Computed values

Li4Sn3O8 in R-3m, no. 166 was studied in r²SCAN, where its ionisation energy of a hydrogen-like donor equals 52.0 meV, its donor Bohr radius equals 11.4 Å and its static dielectric constant for point-charge screening equals 12.3.
Mg2HgSe3 in Cc was studied in r²SCAN, where its ionisation energy of a hydrogen-like donor equals 27.5 meV, its donor Bohr radius equals 25.9 Å and its static dielectric constant for point-charge screening equals 10.2.
Ga2TeS2 in I41md, no. 109 was studied in r²SCAN+rVV10, where its ionisation energy of a hydrogen-like donor equals 84.4 meV, its donor Bohr radius equals 10.1 Å and its static dielectric constant for point-charge screening equals 8.5.
YAl7N8 in Cm, no. 8 was studied in r²SCAN, where its ionisation energy of a hydrogen-like donor equals 52.8 meV, its donor Bohr radius equals 14.6 Å and its static dielectric constant for point-charge screening equals 9.3.
Within r²SCAN+rVV10, Hg2BeTe3 in Cc, no. 9 is found to have an ionisation energy of a hydrogen-like donor of 3.4 meV, a donor Bohr radius of 123.3 Å and a static dielectric constant for point-charge screening of 17.3.
Within r²SCAN, Sr3Ga3N5 in P-1, no. 2 is found to have an ionisation energy of a hydrogen-like donor of 12.9 meV, a donor Bohr radius of 33.2 Å and a static dielectric constant for point-charge screening of 16.8.
gamma-Li3BN2 was studied in r²SCAN, where its ionisation energy of a hydrogen-like donor equals 158.2 meV, its donor Bohr radius equals 3.8 Å and its static dielectric constant for point-charge screening equals 13.0.
Within r²SCAN+rVV10, Mg2ZnSeS2 in Cmc21, no. 36 is found to have an ionisation energy of a hydrogen-like donor of 69.7 meV, a donor Bohr radius of 14.5 Å and a static dielectric constant for point-charge screening of 7.1.